formula & system & theory & remark & Gibbs free energy of reaction at 25 °C [kJ mol⁻¹] \\
\hline
reaction HF + GeF(OH)(GeH$_3$)$_2$ → GeH$_4$ + GeF$_2$(OH)(GeH$_3$) in aqueous solution & solutes in molecular (undissociated) form, 1 M in pure water, implicit solvation only & PBE0-D3(BJ)/SMD//B3LYP-D4 & checked against only a few measurements; the continuum hydrates HF too weakly & -39.0 \\
reaction H$_2$O + Si(OH)$_2$(CF$_3$)(OSiH$_3$) → SiH$_3$(OH) + Si(OH)$_3$(CF$_3$) in aqueous solution & solutes in molecular (undissociated) form, 1 M in pure water, implicit solvation only & r2SCAN-D4/SMD//B3LYP-D4 & checked against only a few measurements & 2.0 \\